Calculated properties

Sc2AlSi2 (P4/mbm) by r2SCAN+rVV10 -> highest ⁴⁵Sc NQR frequency 2.05 MHz